{"formula": "NiTi₅N", "sg": "P2₁/m", "xc": "r²SCAN", "theoretical density [g/cm³]": 5.24, "E_compound − E_competing phases [meV atom⁻¹]": 24, "cohesive energy Ec [eV/atom]": 5.43, "electronic DOS g(EF) [per eV per atom]": 0.73}
{"formula": "RuSnNi₂O₆", "sg": "C2", "xc": "r2SCAN+U+rVV10", "theoretical density [g/cm³]": 6.36, "E_compound − E_competing phases [meV atom⁻¹]": 164}